HfNb (P2_1/m, monoclinic), in the TaNb lattice; vdW-DF; density of states within about 0.2 eV of the Fermi energy: 1.377 states/eV per atom; mean Fermi velocity ⟨v_F⟩: 3.198 10⁵ m/s
Ti3MoSi4 (Pmmm, orthorhombic), biaxially strained by -2.25% in the (010) plane; r²SCAN; density of states within about 0.2 eV of the Fermi energy: 0.520 states/eV per atom; ⟨σ_∥⟩ (tension positive): -7.749 GPa
ZrTi2O (Cmmm), +5.4% shear strain between [001] and [100]; TPSS; density of states within about 0.2 eV of the Fermi energy: 0.748 states/eV per atom
CdPb (P-6m2); LDA+SOC; density of states within about 0.2 eV of the Fermi energy: 0.444 states/eV per atom